Crystal, Symmetry, Case, Method, Remark, Electron effective mass m* [m0], measured
Sn₂Pb₂GeSTe₄, "Imm2, orthorhombic", -0.5% biaxial strain in the (001) plane, PBEsol, doubtful, 0.19, -
AlSbSe, P21/m, on the lattice of AlAsSe, r²SCAN+D3(BJ), -, 0.57, -
HgMg₂SeTe₂, "C222, orthorhombic", -, r2SCAN, -, 0.11, -
PbCdSeTe, P-4m2, -, LDA, -, 0.25, -
Li₁₄P₂N₆O₃, "P-3, trigonal", +2.4% biaxial strain in the (0001) plane, r2SCAN, -, 0.64, -
Se, C2221, "-3% uniaxial strain along [010], other dimensions held", TASK, -, 0.65, -
sodium trichloride, "R-3m, rhombohedral", -0.5% uniaxial strain along [1-100], MS1, "doubtful: the cells may differ in a second way, such as a distortion that only some of them made, so their differences needn't come from the stated change", 0.77, -
ZnGa₂SeTe₃, "C2, monoclinic", -, PBEsol+D3(BJ), -, 0.15, -
naphthalene, "P2₁/c, monoclinic", at 1.5 GPa, TASK, -, 3.32, -
BeHg₃S₄, "P-43m, cubic", "+2.4% biaxial strain in the (001) plane, other dimensions held", PBEsol, -, 0.07, -
Ge₂Sn₃ZnO₆, "P4mm, tetragonal", -, rVV10, -, 0.68, -
Pb3O4, Pbam, at 6 GPa, HSE06, -, 0.45, -
Fr₂ZrH₆, "P-3m1, trigonal", -, TASK, doubtful, 1.89, -
fluorotribromomethane, "Pnma, orthorhombic", -, HSE06+D3(BJ), doubtful, 1.38, -
In₂Ga₃P₄As, "Cm, monoclinic", -, r2SCAN, -, 0.09, -
fcc Ar, Fm-3m, at 2 GPa, TASK, -, 0.54, "Ar (solid, Fm-3m) at ambient pressure: electron mass = 0.5 m_e (from Wannier series of Xe impurity, impurity exciton spectra)"
C16H11N3, P-1, -, r2SCAN, doubtful, 7.02, -
RbIBr2, R-3m, -, GLLB-SC, -, 1.05, -
NaClF, "I4/mmm, tetragonal", -, r2SCAN, -, 1.10, -
CaSc₂Te₄, "I422, tetragonal", -, r²SCAN+rVV10, -, 1.04, -
Cs₄Rb₄ZnHgBi₄, "C2/m, monoclinic", at 1 GPa, WC, -, 0.24, -
Y₂GaAlN₄, "C2/m, monoclinic", -, PBEsol, doubtful, 0.36, -
Ba₂HfSe₄, "I4/mmm, tetragonal", -, r2SCAN, doubtful, 0.24, -
C₄O₆, "P2₁/c, monoclinic", -, rVV10, -, 0.74, -
Sr₂ZrPbO₆, "Pmna, orthorhombic", -, r2SCAN, -, 0.41, -
Ca2Cu2ZnO2S2, I4/mmm, -, PBEsol, -, 0.22, -
rocksaline MgWN₂, -, -, r2SCAN, -, 0.48, -
Mg₂MoO₅, "Cmcm, orthorhombic", at 15 GPa, GLLB-SC, -, 1.53, -
C₈H₁₈N₂Te₄, "C2/m, monoclinic", -, rVV10, -, 1.22, -
Cu₂SiSe₃, "Cc, monoclinic", -, LDA+U, -, 0.09, -
C₄H₅N₃O₂, "P1, triclinic", -, r2SCAN, doubtful, 2.86, -
ScAlBr6, Fm-3m, on the lattice of ScGaBr6, r2SCAN, -, 0.50, -